Computed values

compound, space group, method, remark, result
LaCu₂Si₂, #139, r²SCAN + SOC, not checked against measurements, "EPC constant λ 0.292; transport e-ph coupling strength in the a direction, λ_tr,a 0.304; λ_tr,c 0.299; logarithmically averaged phonon energy ħω_log 19.2 meV"
WNi4, I4/m, r²SCAN + SOC, not checked against measurements, "EPC constant λ 0.235; transport e-ph coupling strength in the a direction, λ_tr,a 0.286; λ_tr,c 0.287; logarithmically averaged phonon energy ħω_log 21.6 meV"
MoB, I41/amd, DFT-r2SCAN, not checked against measurements, "EPC constant λ 0.403; transport e-ph coupling strength in the a direction, λ_tr,a 0.434; λ_tr,c 0.390; logarithmically averaged phonon energy ħω_log 32.0 meV"
LuAlSi, Cmcm, RPBE, not checked against measurements, "EPC constant λ 0.282; transport e-ph coupling strength in the a direction, λ_tr,a 0.290; λ_tr (∥ b) 0.282; λ_tr,c 0.267; logarithmically averaged phonon energy ħω_log 19.8 meV"